{"formula": "SrSb2", "sg": "P21/m", "xc": "RPA@r²SCAN", "remark": "doubtful: it includes the strain energy of another functional's geometry", "E_f [eV per atom]": -0.8}